1. Zr3Te2S (R32, no. 155), (10-10) facet, 3.7 Å film: DFT (PBEsol) calculated Eg 0.00 eV
2. VTaC2 (R-3m), (11-20) surface, 7.7 Å film: DFT (PBE) near-Fermi-level density of states (DOS, window half-width ≈ 0.2 eV) 0.637 states/eV per atom